Calculated properties

Zn4Pt2Pd (I4/mmm) by DFT-r2SCAN -> plasma frequency 4.83 eV, root mean square (RMS) electron velocity on the Fermi surface 7.61 ×10⁵ m/s, interconnect figure of merit ρλ 18.8 ×10⁻¹⁶ Ω m², min. plasma freq. 3.75 eV, ħω_p (max) 5.29 eV, product of bulk resistivity and mean free path (ρ0λ) along the optimal axis 15.6 ×10⁻¹⁶ Ω m²
LaRuZn4 (Cmmm) by DFT-r2SCAN -> reflectivity (450 nm) 52 %, reflectivity (550 nm) 50 %, reflectivity (633 nm) 46 %, reflectivity (650 nm) 45 %
Cs2RbKV2O7 (C2/m) by DFT-r2SCAN -> splitting of the top two valence bands 0.01 eV
Cr4W (I4/m) by DFT-r2SCAN -> d ln μ/d ln V of the magnetic moment μ 2.45, inverse volume compressibility 140 GPa